First-principles data

Within r2SCAN, Sr2CdAu (Amm2) is found to have a ρ of 6.233 g cm⁻³, a mean nearest-neighbour (NN) spacing of 3.146 Å, a lattice constant a of 4.787 Å, a lattice parameter b of 4.509 Å, a unit-cell edge length c of 11.96 Å and an average of the 2 shortest interatomic distances from the Cd site of 2.909 Å.

Within r2SCAN, Cs2TeICl5 (I4mm) is found to have a ρ of 3.619 g cm⁻³, a mean nearest-neighbour (NN) spacing of 2.875 Å, a lattice constant a of 7.785 Å, a unit-cell edge length c of 10.56 Å, a ⟨d_NN⟩ for I of 2.916 Å and a ⟨d_NN⟩ for Cl of 2.560 Å.